Simulation summary

Ga8P5As3 (space group P1), neutral Ga vacancy (site 1 of 8), 32-atom cell / HSE06 / calculated widest gap near the Fermi level 1.692 eV / calculated gap between filled and empty levels 0.000 eV